First-principles data

We ran r²SCAN+rVV10 on TaBa2SbP2 (space group Pnma) and found that its mean atomic volume is 31.6 A^3/atom.